Simulation summary

Calculations on the etch reaction CoCl2(s) + TMEDA(g) → CoCl2(TMEDA)(g) (TMEDA = tetramethylethylenediamine) of bulk CoCl2 crystal (R-3m) with ωB97M-V//r2SCAN+rVV10 (remark: only r2SCAN+rVV10 has a lab check's verdict) yield an overall reaction energy, normalised to the number of atoms removed of 0.03 eV.
With r2SCAN+rVV10 with HSE06 band edges, we obtain for interstitial Zn in 2H-MoSe2 (P63/mmc) (remark: a lower state may be missing) a zero-phonon transition energy for hole capture by the q = 0 defect of 0.76 eV, a Franck–Condon relaxation energy on hole trapping by the 0 charge state of 0.03 eV and a PL band width W(300 K) for hole capture by the 0 state of 0.09 eV.